Calculated properties

- anatase titania, complex of a substitutional yttrium impurity at the titanium site and a substitutional yttrium impurity at the titanium site, charge -1, spin 1/2, about C1 symmetry, nucleus: O with 3 Ti at 1.93 to 1.97 Å, 2.76 Å from the atom with the most spin, mean of 2 alike: DD-PBE0 on HSE06 geometries isotropic hyperfine parameter a for ¹⁷O -5.55 MHz, ¹⁷O dipolar hyperfine coupling T (A∥ = a_iso + 2T) -4.40 MHz, e²qQ/h for ¹⁷O -1.10 MHz, ∫(ρ↑ − ρ↓) dV over the atom's Voronoi cell 0.024 electrons
- TiTaN₂ in I4₁/amd, tetragonal, fluorine diffusing interstitially, along the axis of easiest diffusion, little anisotropy: r²SCAN + harmonic transition-state theory (remark: not checked against measurements; the real crystal is probably full of vacancies, unlike this ideal one; most of the impurity would be trapped at vacancies, so a measured diffusivity would be lower) log10 of the diffusion coefficient in m²/s at 100 °C -20.9, log10 of the diffusion coefficient in m²/s at 400 °C -14.6, log10 of the diffusion coefficient in m²/s at 800 °C -11.6, activation energy for diffusion from the Arrhenius slope at 400 °C 1.05 eV, log₁₀[D₀/(m² s⁻¹)] at 400 °C -6.7
- SiO₂ glass of ordinary density modelled by the bond-switching method, reaction Si-O + H2 → Si-H + H-O of one molecule with one Si-O bond, transition state for one 1.62 Å Si–O bond chosen for a low TS energy, attacked Si bonded to 4 O, leaving O bonded to 2 Si with a bond angle of 122°: r²SCAN+rVV10 (remark: the glass is a bond-switching model; the attacked bond doesn't fully break) imaginary frequency (rest of the glass fixed) 1298 cm^-1, separation between the Si under attack and the departing O 1.78 Å, distance from the molecule-derived attacking H to the attacked Si site 1.68 Å, H(attacking)–H(transferred) distance 1.14 Å, leaving O–transferred H separation 1.15 Å
- HCOOH* dissociation into HCOO* + H* on the Ru(101̄5) surface at an acac coverage of 1.8 nm⁻², 1.69 nm² cell, acac: acetylacetonate: optB88-vdW//rev-vdW-DF2 (remark: the same calculation in rev-vdW-DF2 missed its lab check on clean surfaces' barriers; the barrier may be far too high, as the path may not begin at the reactant's lowest pose; the clean surface's value is doubtful; the clean surface's cell may differ in width) change in transition-state energy from the clean surface, with both energies relative to the gas -0.18 eV
- single germanium vacancy near the boundary between SiO₂ and (110) Si₀.₇₅Ge₀.₂₅ pseudomorphically strained to silicon, 2.8 Å into the Si0.75Ge0.25 from interface 1, at a site bonded to 4 Si, Fermi level at the VBM of Si0.75Ge0.25, against Ge: DFT-HSE06 (remark: one site in one model; not checked against measurements) ΔHf (q = -1) 4.48 eV
- Hf(NEtMe)4 adsorbed on hydroxylated wurtzite ZnO(0001), with 5.6 bridging OH per nm², coverage 0.69 per nm², intact: RPBE-D3//r²SCAN+rVV10 (remark: not checked against measurements; the slab has an unscreened polarization field; a bond of the surface opens) E_ads (negative for stable adsorption) -2.81 eV
- gas-phase dissociative ionization e⁻ + IrCp(OH2) → IrCp + H2O⁺ + 2 e⁻: CCSD(T)//ωB97X-D3(BJ) (remark: not checked against measurements; a ground state's spin is unsure) minimum energy thermochemically required for the reaction at 0 K 13.46 eV
- diamond-cubic Ge in Fd-3m, Ga on Ge's site next to S on Ge's site, at the measured lattice, charge 0, spin 1/2, about C3v symmetry, nucleus: S with 3 Ge at 2.48 to 2.49 Å and 1 Ga at 2.52 Å, part of the defect, 2.48 Å from the atom with the most spin: r²SCAN on HSE06 geometries (remark: the cell is far too small for this state; sensitive to the k-mesh; the isotropic part lacks core polarization) isotropic hyperfine parameter a for ³³S 234 MHz, uniaxial hyperfine constant (A∥ − a)/2 of sulfur-33 4.61 MHz
- (Nb, N) co-substituted perovskite SrZrO₃ (1 Nb on Zr sites and 1 N on O sites per 8 formula units), most favorable arrangement found, cell and ions relaxed, space group P1, referred to pseudo-cubic axes a ≤ b ≤ c: DFT (LDA) (remark: not checked against measurements; includes local shifts around the defects) mean Zr polar displacement along the a axis 0.003 Å, avg. Zr polar shift ∥ b 0.003 Å, average polar displacement of Zr along c 0.014 Å
- Ti on the Ni site at the Σ3 (111)[11̄0] symmetric tilt grain boundary of CsCl-type NiAl, GB solute coverage = 7.04 atoms nm⁻²: r²SCAN + Landauer transport (remark: this method missed its lab check on pure metals' clean boundaries; the solute changed the boundary's structure; may not be converged) increase in resistance-area product over the clean boundary 2.91 fΩ m², resistance–area product (RA) 3.61 fΩ m², electron reflection coefficient R (mean) 79.6 %, Landauer conductance per unit area 0.2204 ×10¹⁵ S/m²
- gaseous WHEt5, name: pentaethylhydridotungsten: PBE0-D3(BJ)//ωB97X-D3(BJ) (remark: not checked against measurements) first vertical ionization energy 8.08 eV, adiabatic IE with rearrangement upon ionization 5.40 eV, electron affinity at the fixed neutral geometry 0.28 eV, adiabatic electron affinity (anion optimises to a rearranged structure) 1.02 eV, vertical detachment energy (VDE) of the structurally rearranged anion 1.53 eV
- HCOOH* dissociation into HCO* and OH* on Mo(110) with 1.7 preadsorbed (CH₃)₃CN per nm², 1.75 nm² surface supercell: harmonic transition-state theory on RPBE//rev-vdW-DF2 (remark: any barrier to entering the layer is left out) log10 of the reactive sticking probability at 300 °C, assuming no blocking by the layer -1.3
- stibnite Sb2S3 in Pnma, interstitial Ru, with the pure elements as reservoirs: rev-vdW-DF2 with HSE06 band edges (remark: a lower state may be missing; not checked against measurements) formation energy ΔEf with the Fermi level at the center of the bandgap 0.93 eV, favored charge state for the Fermi level at the gap center 2 e
- amorphous In-Ga-Zn oxide (In:Ga:Zn = 10:1:1), In atom (bonded to 5 O; 3.92 Å from the defect) at an O vacancy (charge +2; the missing O was bonded to 4 In; nearest metals In at 2.1 Å, In at 2.4 Å, In at 2.4 Å, In at 2.7 Å and In at 3.6 Å): DFT-r2SCAN (remark: such values missed their lab check, which had only other elements; a learned potential made the glass; the sign means little, as η is near 1) C_Q (e²qQ/h) of ¹¹⁵In 198 MHz, electric field gradient asymmetry parameter 0.99
- bare monoclinic HfO2(-111), Se atom (in HSe; bonded to H, and to 2 Hf of the surface) of reacted H2Se (split into HSe (on Hf) and H (on O)), coverage 0.76 per nm²: r²SCAN ΔSCF on r²SCAN+rVV10 geometries (remark: not checked against measurements; other products may be lower) shift in Se 3d5/2 core ionisation energy relative to selenium attached to 2 H in H₂Se gas -2.97 eV, Se 3d5/2 binding-energy shift excluding final-state relaxation, relative to Se coordinated to 2 H in gaseous H₂Se -0.63 eV, screening term in ΔEB(Se 3d5/2) relative to Se bound to 2 H in H₂Se(g) -2.34 eV
- second transition state in the aqueous cleavage of the Ge-N bond of GeF3-NH2 (a cluster model of the oxidised surface of a nitride of Ge) by HF2⁻, 3 further explicit waters, etchant at 1 mol/L, associative path; at this point: 2 H transfers: ωB97M-V/SMD//B3LYP-D4 Wiberg bond order (WBO) of the germanium–nitrogen bond to the leaving group 0.82, IAO atomic charge at the Ge centre 1.83 e, IAO-derived partial atomic charge on the N being displaced -0.96 e
- amorphous Al2O3 with 7.2 OH per nm², N atom (in C11H24N3Zr; bonded to H, 2 C and Zr; donating an H bond to O) of reacted ZrCp(NMe2)3 (turned into C11H24N3Zr (with H from the slab, on O)), coverage 0.45 per nm²: HSE06 ΔSCF on r²SCAN+rVV10 geometries (remark: not checked against measurements; one small patch, and a learned potential made the glass; the surface is metastable, as it has a lower form; other products may be lower) ΔBE N 1s vs. isolated ZrCp(NMe2)3 molecule (N bonded to 2 C and Zr, 3-atom average) 2.09 eV
- In-Zn-O in the amorphous phase (In:Zn at. ratio 1:1), O atom (bonded to 2 In and 2 Zn; 2.88 Å from the defect) at interstitial H (charge -1; as H on metal; nearest metals Zn at 1.7 Å, In at 1.9 Å, Zn at 2.9 Å, Zn at 3.3 Å and Zn at 3.4 Å): DFT-r2SCAN (remark: not checked against measurements; a learned potential made the glass; usually not the lowest form at this charge; includes a lasting rearrangement of the glass; without the cell's charged background, about 0.2 eV higher per unit of positive charge; with the core hole its sign may differ) initial-state O 1s binding energy relative to the average for oxygen in the defect-free film 0.34 eV, initial-state O 1s core-level binding energy shift relative to the same atom in the defect-free structure -0.10 eV
- heavily Se-doped 4H-SiC (P6_3mc) with 2.78% substitution on the Si sublattice (1.3×10²¹ cm⁻³), dopants: neutral and periodic, site: quasi-cubic, neighbors: 4 C, lattice: undoped r2SCAN, site symmetry: 3m, SOC: off: TASK on r²SCAN geometries (remark: not checked against measurements; another form is close in energy, and other methods may prefer it; one dopant per cell can't show mixed charge states) number of free carriers each dopant contributes to the host bands 0.00
- amorphous In-Ga oxide (In:Ga = 1:2), Ga atom (bonded to 4 O at 1.80 to 1.87 Å), defect-free, quenched sample 7: DFT-r2SCAN (remark: such values missed their lab check; a learned potential made the glass; the sign means little, as η is near 1) ⁷¹Ga quadrupolar coupling constant C_Q 11.8 MHz, electric field gradient asymmetry parameter 0.96
- 4H-silicon carbide, complex of a substitutional magnesium impurity at the silicon site and a substitutional phosphorus impurity at the carbon site, ground-state configuration in each charge state: DD-r²SCAN (remark: not checked against measurements) relaxation volume ΔV_rel of the -1 charge state, Fermi energy at the valence band edge 18.1 Å3, relaxation volume of the defect with charge -1, electron chemical potential at the CBM 17.6 Å3, gradient of formation energy against tensile biaxial strain, (001) plane, charge -1, p-type limit (EF at VBM) -538 meV/%, strain coefficient of the formation energy for uniaxial stress along [100], tension positive, charge state q = -1, EF = VBM -215 meV/%
- intermediate in the gas-phase ligand-exchange reaction Al(C₂H₅)F₂ + Zn(C₂H₅)₂ → Al(C₂H₅)₂F + Zn(C₂H₅)F, singlet state, after bond formation but before bond cleavage: ωB97M-V//ωB97X-D3(BJ) (remark: not checked against measurements) enthalpy relative to the separated reactants at 298 K -75.0 kJ/mol
- amorphous Si4O5N2, reaction Si-N + HBr → Si-Br + H-N of one molecule with one Si-N bond, at one 1.73 Å bond picked as typical, with the attacked Si bonded to 3 O and 1 N, and the leaving N to 3 Si at angles of 111° and 117° to the bond: r²SCAN+rVV10 (remark: a learned potential made the glass) zero-point vibrational energy correction for the pre-reactive complex with respect to the separated molecule and glass 0.05 eV
- bare Pnma-NiSi(010) (shortest cell edge along b), S atom (bonded to 4 F, and to 2 Si of the surface) of intact adsorbed SF4, 0.89 nm⁻² coverage: r²SCAN ΔSCF on r²SCAN+rVV10 geometries (remark: not checked against measurements; the thin slab distorts; the surface is metastable, as it has a lower form; at best metastable, as a reacted form is lower) XPS chemical shift of S 2p3/2 vs. S bonded to 4 F in SF₄(g) (adsorbate-free surface work function added) -5.73 eV, S 2p3/2 binding-energy shift excluding final-state relaxation, with the pre-adsorption surface work function added (reference: S bonded to 4 F in gas-phase SF₄) -1.34 eV, final-state (FS) term of the S 2p3/2 CLS (ref. S bound to 4 F in SF₄ gas, adsorbate-free surface WF added) -4.39 eV